{"compound": "a-Si3N4 with 4.3 NH2/nm² and 4.3 NH/nm²", "system": "dichlorodimethylsilane adsorbed, cell footprint 1.16 nm²", "method": "r²SCAN+rVV10", "remark": "one patch of a glass that a learned potential made; the slab has a lower form", "adsorption-induced dipole moment per cell, positive if its positive end points away from the surface [e Å]": -0.67, "ΔE_ZPE of adsorption [eV]": 0.05, "ΔS_ads (harmonic, 250 °C, 1 bar) [J/(mol K)]": -177}
{"compound": "amorphous Al2O3 with 7.2 OH per nm²", "system": "reaction O-[C4H12NSi]* + MoOCl4 → O-MoCl4(O[C4H12NSi])* at a full inhibitor layer of bis(dimethylamino)dimethylsilane (bound by SiMe2(NMe2)2 + H* → SiC4H12N* + C2H7N; 1.8 per nm²), 1.11 nm² cell, gas at 10 Pa", "method": "transition-state theory on optB88-vdW//r²SCAN+rVV10", "remark": "not checked against measurements; from a constrained structure, not a true saddle; one patch of a glass that a learned potential made; the product can fall back, so it assumes a further step that takes 1 s; the slab has a lower form; with estimated vibrations", "log10 of the site-normalised net rate (s⁻¹) at 250 °C, parallel reactions not considered": -6.3, "log10 of the site-normalised net rate (s⁻¹) at 400 °C, parallel reactions not considered": -6.6, "log10 of the site-normalised net rate (s⁻¹) at 550 °C, parallel reactions not considered": -7.8}